Calculated properties

formula, space group, theory, result
MnCu8, I4/mmm, r²SCAN, elastic stiffness C11 247 GPa; elastic stiffness C12 71.4 GPa; elastic stiffness C13 133 GPa; elastic stiffness C33 188 GPa; elastic stiffness C44 88.7 GPa; elastic stiffness C66 26.4 GPa
TaV5C4, C2/m, r²SCAN, elastic stiffness C46 -48.6 GPa
Cu7Ag, C2/m, r²SCAN, elastic stiffness C11 216 GPa; elastic stiffness C12 137 GPa; elastic stiffness C13 107 GPa; elastic stiffness C22 180 GPa; elastic stiffness C23 141 GPa; elastic stiffness C33 203 GPa
C9H7ClN2S2, P2_1, r²SCAN+rVV10, elastic stiffness C44 4.5 GPa; elastic stiffness C55 1.4 GPa; elastic stiffness C66 7.1 GPa; elastic stiffness C15 0.5 GPa; elastic stiffness C25 0.6 GPa; elastic stiffness C35 -0.9 GPa
CrW3O12, P1, r²SCAN, elastic stiffness C24 26.8 GPa; elastic stiffness C25 2.3 GPa; elastic stiffness C26 -0.5 GPa; elastic stiffness C34 22.3 GPa; elastic stiffness C35 -2.4 GPa; elastic stiffness C36 2.8 GPa
CaMg2Al2N4, Cm, r²SCAN, elastic stiffness C46 6.5 GPa
CuAu6Al2, Fmmm, r²SCAN, elastic stiffness C44 41.1 GPa; elastic stiffness C55 13.6 GPa; elastic stiffness C66 44.1 GPa
C15H22O3, P1, r²SCAN+rVV10, elastic stiffness C44 4.6 GPa; elastic stiffness C55 6.9 GPa; elastic stiffness C66 9.6 GPa; elastic stiffness C14 0.1 GPa; elastic stiffness C15 -2.8 GPa; elastic stiffness C16 0.3 GPa